DFT results

compound, system, theory, remark, result
α-cristobalite SiO2(101) with 4.9 Q³ silanols/nm², "N atom (in C4H13MoN2; bonded to 2 C and Mo; N-C 1.46 Å, N-Mo 1.90 Å) of the adsorbed product of the step O-Mo(NMe2)3* → O-MoH(NMe2)2* + MeN=CH2 (earlier: Mo(NMe2)4 binds at O-H and loses NMe2 as HNMe2), adsorbed at a surface density of 0.61 × 10¹⁴ per cm²", PBEsol ΔSCF on r²SCAN+rVV10 geometries, not checked against measurements; not fully relaxed in its magnetic state; the product may have lower forms, core-level N 1s binding-energy shift (relative to N bonded to 2 C and Mo in gaseous Mo(NMe2)4) 1.07 eV
H2_i molecule in a-In-Ga-Zn-O at an In:Ga:Zn atomic ratio of 4:2:3, void-adjacent site average, DD-PBE0 + transition-state theory with r²SCAN prefactors, a learned potential made the glass; not checked against measurements, log10 of the lowest-energy-barrier H2 hop rate per second at 100 °C (charge 0) -7.7; log10 of the lowest-energy-barrier H2 hop rate per second at 250 °C (charge 0) -1.9; log10 of the lowest-energy-barrier H2 hop rate per second at 400 °C (charge 0) 1.3
perovskite modification of SrTiO3, "(001) film at +2% biaxial strain, space group Ima2, pseudocubic axes a ≤ b, single domain at 0 K and fixed strain", r²SCAN+rVV10 with PBEsol's Born charges and ε∞, "this method missed its lab check; the cell is polar, so this may be a frozen ferroelectric's response; omits the quantum motion that keeps real SrTiO3 non-polar", static relative permittivity εr (lowest principal value) 42.2; intermediate principal static dielectric constant 92.2; maximum principal static relative permittivity 96.6
gaseous SiMe2(OEt), name: ethoxodimethylsilicon, ωB97X-D3(BJ), -, ZPE 3.946 eV